Computed values

Formula; Symmetry; Case; Method; Remark; Defect formation enthalpy ΔH_f [eV]
KNaAu2Se2; #38; neutral Na interstitial (Na_i), 24-atom cell, μ_i = μ_i(pure element); BLYP; doubtful: it includes the strain energy of another functional's geometry; 0.73